Simulation summary

Crystal; Symmetry; Functional; Enthalpy of formation [eV atom⁻¹]
ThNiP; I41md; BEEF-vdW; -1.22